Simulation summary

At the rVV10 level, Ta2Sn2S7Se in P3m1 (+1.5% uniaxial strain along [11-20], other dimensions held) (remark: without LO-TO splitting) shows a highest zone-center phonon of 350 cm-1. At the LDA level, L12 TaCo3 ((111) biaxial strain, ε = +2.4%) shows a calculated band gap of 0.00 eV. At the GGA-PBEsol level, La2AuCu in Pm, monoclinic shows a Poisson's ratio (Hill average) of 0.407, a longitudinal speed of sound in a polycrystal of 2.969 km/s, a transverse speed of sound in a polycrystal of 1.175 km/s and an elastic Debye temperature of 134.9 K. According to SCAN+rVV10, Au7Co in Fm-3m, cubic (remark: not the ground state) has a density of states within about 0.2 eV of the Fermi level of 0.323 states/eV per atom, a spin polarisation near the Fermi level of -6.08 % and a largest spin moment on one atom of 2.019 μB. According to r²SCAN+D3(BJ), Rh2Zn4GeSi in P-6m2 has a density of states within about 0.2 eV of the Fermi level of 0.183 states/eV per atom. According to GGA-PBEsol, Sc3GeSe2 in Immm, orthorhombic (under uniaxial strain of +3% in the [100] direction) has a volume of 20.2 Å³/atom. According to GGA-PBEsol, InGaAl2Sb3As in Cm has a bulk modulus of 53 GPa. At the GGA-PBEsol level, Sr3TaVO8 in R3m, rhombohedral (constrained to the Sr3VAsO8 lattice) (remark: without LO-TO splitting) shows a highest zone-center phonon of 949 cm-1.